We ran r²SCAN molecular dynamics on a recoiling Hf atom in HfO2 (monoclinic baddeleyite structure, axes a < b < c, β = 99°, bonded to 7 O, 192-atom cell at 0 K, kicked about 3° off [-100], 46° from pointing at a bonded neighbour, on a line that passes 0.9 Å from the O atom 3.4 Å ahead) and found that its farthest excursion of the struck atom (after a recoil of 35.7 eV) is 3.44 Å, its farthest excursion of the struck atom (after a recoil of 42.8 eV) is 3.71 Å, its farthest excursion of the struck atom (after a recoil of 46.9 eV) is 4.62 Å and its farthest excursion of the struck atom (after a recoil of 51.4 eV) is 4.54 Å.